tetragonal SiC [P-4m2, no. 115], biaxial ε∥ = +1%, (001) plane by M06-SX → calculated band gap 0.00 eV; vs lab value: unstrained SiC (6H): band gap = 3.0 eV (indirect, approximate)
Mo2Sn2S7Se [P3m1], at 1 GPa by HSE06 → calculated band gap 0.00 eV